[HISS] NaNbS6 in Cc: calculated widest band gap in the vicinity of the Fermi level = 2.895 eV, calculated ε(lowest unoccupied) − ε(highest occupied) = 2.895 eV
[GGA-PBEsol] orthorhombic Hf2Au8Zn in Immm, (010) surface, thickness t = 9.8 Å (remark: doubtful: the cells may differ in a second way, such as a distortion that only some of them made, so their differences needn't come from the stated change): surface energy σ = 1.38 J m-2
[r²SCAN] tetragonal Ag3CuAl2 in P4mm, (110) surface, thickness t = 8.6 Å: surface energy σ = 1.05 J m-2
[r²SCAN] tetragonal CaFeNiSi2 in I-4m2: volume = 15.0 Å³ per atom
[HSE06] tetragonal HfCoPt2 in I4/mmm, (100) surface, thickness t = 5.8 Å (remark: doubtful: it includes the strain energy of another functional's geometry): surface energy σ = 2.40 J m-2
[r2SCAN+D3(BJ)] trigonal W2SSe2Te in P3m1, neutral vacant Se site (Va_Se) (site 1 of 2), 24-atom supercell: average outward relaxation of the first-neighbor shell around the defect = -0.110 Å, greatest distance moved by any host atom = 0.140 Å
[B3PW91] β-Ge3N4, Ni-on-Ge substitution (Ni_Ge), 4.17% Ni doping: calculated ε(lowest unoccupied) − ε(highest occupied) = 1.215 eV, net spin magnetization integrated over the cell = 4 μB, largest single-site spin moment (m_max) = 1.860 μB
[r²SCAN] cubic Hf2Ru6B in Fm-3m, Cl-on-B substitution (Cl_B), 1 in every 4 substituted (remark: doubtful): substitution energy E_sub = 2.35 eV
[GGA-PBEsol] CdHgZn3Se5 in Imm2, (100) surface, 8.2 Å film: CBM depth below vacuum = 4.28 eV
[EAM (force field)] orthorhombic TaPt5 in Cmmm: volume = 15.5 Å³ per atom
[sX-LDA] InAlBi2 in I-42d, (110) surface, 9.3 Å film: CBM depth below vacuum = 3.87 eV
[r²SCAN] tetragonal IrIn2 in I4/mcm, (100) surface, thickness t = 12.8 Å: surface energy σ = 1.08 J m-2
[r²SCAN] orthorhombic V4O3F5 in Imm2, Ti-on-vanadium substitution (Ti_V) (next to 3 F and 3 O), 1 in every 12 substituted: lattice parameter a = 6.088 Å, b-axis length = 6.846 Å, c-axis lattice parameter = 6.479 Å, avg. dopant–NN distance (6 neighbors) = 1.996 Å, change in average atomic volume = 0.558 %
[HSE06] tetragonal SiO2 in I-42d, Cd-on-Si substitution (Cd_Si), 1 in every 16 substituted: calculated widest band gap in the vicinity of the Fermi level = 5.239 eV, calculated ε(lowest unoccupied) − ε(highest occupied) = 0.456 eV, net spin magnetization integrated over the cell = 2 μB, largest single-site spin moment (m_max) = 0.353 μB; vs measured: undoped SiO2 (amorphous): band gap = 8.9 eV (approximate)
[GGA-PBEsol] tetragonal NiCu4Al5 in P4/mmm, (101) surface, thickness t = 11.6 Å: surface energy σ = 1.63 J m-2
[HSE06] monoclinic ScBiS3 in P21/m: calculated smallest valence-to-conduction band gap at the same k-point = 2.068 eV
[GGA-PBEsol] MgY3N, film, in (10-10) orientation,, ~8 Å slab cut parallel to {211} of the cubic parent structure, with La occupying the outermost Y sites: ⟨dNN⟩ = 2.421 Å, thickness between the outermost atoms = 8.095 Å, first-neighbor distance from a substitutional site to the film's host atoms = 2.094 Å
[r²SCAN] rhombohedral Ba8CuPt15 in R-3m: lattice parameter a = 11.32 Å, c-axis lattice parameter = 13.75 Å
[r2SCAN+SOC] HfZrN2O in I4mm, (100) surface, 4.0 Å film: VBM depth below vacuum = 5.15 eV
[r²SCAN] triclinic Hf6RuS in P-1: electronic density of states near the Fermi level (within about 0.4 eV) = 0.574 states/eV per atom
[r2SCAN+SOC] trigonal Mg6Ir2Ag in P-3m1: electronic density of states near the Fermi level (within about 0.4 eV) = 0.373 states/eV per atom
[r²SCAN] tetragonal Hf5VRu4 in P4/mmm, (110) surface, thickness t = 9.1 Å (remark: doubtful): electronic density of states near the Fermi level (within about 0.2 eV) = 0.583 states/eV per atom, spin polarization near the Fermi level = 3.14 %, largest single-site spin moment (m_max) = 2.724 μB
[r²SCAN] 4Hb-TaSe2 in P63/mmc, Cu-on-Ta substitution (Cu_Ta) (site 2 of 2), 1 in every 12 substituted (remark: doubtful: it includes the strain energy of another functional's geometry): substitution energy E_sub = 3.52 eV
[HSE06] orthorhombic Nb7Mo5 in Cmmm, neutral vacant Mo site (Va_Mo) (next to 4 Mo and 4 Nb), 24-atom simulation cell, Mo-rich chemical potentials (remark: doubtful: it includes the strain energy of another functional's geometry): defect formation enthalpy ΔHf = 4.06 eV
[r²SCAN] CaLaCuTe3 in P21/m, (110) surface, 7.7 Å film: CBM depth below vacuum = 3.03 eV
[LDA] trigonal RuRhCoAl in P3m1: calculated VBM–CBM gap = 0.00 eV
[HSE06] V5B2P in I4/mcm, neutral P vacancy, 32-atom cell: electronic density of states near the Fermi level (within about 0.4 eV) = 0.326 states/eV per atom
[HSE06] Zr2N2O in I4/mmm, (100) surface, 10.0 Å film: VBM depth below vacuum = 5.26 eV
[OFR2] cubic YbRh2 in Fd-3m, neutral Rh-on-Yb antisite (Rh_Yb), 24-atom simulation cell, Yb-rich chemical potentials (remark: doubtful: it includes the strain energy of another functional's geometry): defect formation enthalpy ΔHf = 4.46 eV
[GGA-PBEsol] orthorhombic NbWTi2O8 in Cmm2, neutral vacant Ti site (Va_Ti) (site 2 of 2), 24-atom supercell: electronic density of states near the Fermi level (within about 0.4 eV) = 0.363 states/eV per atom
[HSE06] rhombohedral AgF2H in R-3m, neutral vacant Ag site (Va_Ag), 32-atom supercell: calculated widest band gap in the vicinity of the Fermi level = 3.047 eV, net spin magnetization integrated over the cell = 0.999 μB, largest single-site spin moment (m_max) = 0.242 μB
[HSE06] tetragonal SrCo2GeP in I4mm, neutral native Co interstitial (Co_i), 25-atom supercell, elemental reference states (remark: doubtful: it includes the strain energy of another functional's geometry): defect formation enthalpy ΔHf = 1.82 eV